First-principles data

compound; space group; functional; result
HfV2WN2; P4mm, tetragonal; MACE-MPA-0 (machine-learned potential); "elastic constant C44 95.15 GPa; Poisson's ratio (Hill average) 0.314; longitudinal speed of sound in a polycrystal 6.100 km/s; transverse speed of sound in a polycrystal 3.179 km/s; elastic Debye temperature 464.6 K"
InAl2B2As5; R3m; PET-OMAD-S+D3(BJ) (machine-learned potential); "elastic constant C44 35.27 GPa; Poisson's ratio (Hill average) 0.292; Vickers hardness (empirical estimate) 5.885 GPa; longitudinal speed of sound in a polycrystal 5.246 km/s; transverse speed of sound in a polycrystal 2.845 km/s; elastic Debye temperature 351.2 K"